[r2SCAN] an extra Rh atom in amorphous Ni55W45, relaxed from the largest voids, mean over sites (remark: this method missed its lab check; a learned potential made the glass; other atoms move most in some hops; some hops don't start from their lowest state; single hops understate the barrier to diffusion): minimum single-hop barrier = 2.10 eV
[RPBE on r2SCAN geometries] an extra Mo atom in amorphous Ni50Zr50, relaxed from the largest voids, mean over sites (remark: the same calculation in r2SCAN missed its lab check; a learned potential made the glass; single hops understate the barrier to diffusion): minimum single-hop barrier = 0.83 eV
[r2SCAN] added K atom in a-Ta36Si14N50, relaxed from the largest voids, mean over sites (remark: this method missed its lab check; a learned potential made the glass; the glass settled further at some sites; single hops understate the barrier to diffusion): minimum single-hop barrier = 2.34 eV, E_sol at the saddle point of the easiest hop, referenced to bulk K = 3.56 eV
[RPBE on r2SCAN geometries] added Cu atom in a-Cu50Zr50, relaxed from the largest voids, mean over sites (remark: the same calculation in r2SCAN missed its lab check; a learned potential made the glass; other atoms move most in some hops; single hops understate the barrier to diffusion): minimum single-hop barrier = 0.68 eV
[PBEsol on r2SCAN geometries] added Na atom in a-Cu50Ta50, relaxed from the largest voids, mean over sites (remark: the same calculation in r2SCAN missed its lab check; a learned potential made the glass; some hops end in hardly any well; single hops understate the barrier to diffusion): minimum single-hop barrier = 1.16 eV
[RPBE on r2SCAN geometries] added Rh atom in a-Ta4N, relaxed from the largest voids, mean over sites (remark: the same calculation in r2SCAN missed its lab check; a learned potential made the glass; single hops understate the barrier to diffusion): minimum single-hop barrier = 2.14 eV, E_sol at the saddle point of the easiest hop, referenced to bulk Rh = 1.09 eV